DFT results

| Formula | Case | Functional | Remark | Result |
|---|---|---|---|---|
| pristine monoclinic HfO2(-111) slab after adding 10.7 HCl per nm² as adsorbate | 1.31 nm² surface cell | r2SCAN+rVV10 | a rebuilt layer, which a real surface needn't reach | mean net atomic charge (Bader) of added H with 1 O neighbors 0.64 e; average H–O bond length of added H bonded to 1 O 0.987 angstrom |
| hydroxylated anatase TiO2(001), with 4.7 terminal OH per nm², after adsorbing 4.7 HF per nm² | 1.28 nm² cell | r2SCAN+rVV10 | a rebuilt layer, which a real surface needn't reach | mean net atomic charge (Bader) of added F with 1 Ti neighbors -0.69 e; average F–Ti bond length of added F bonded to 1 Ti 1.833 angstrom |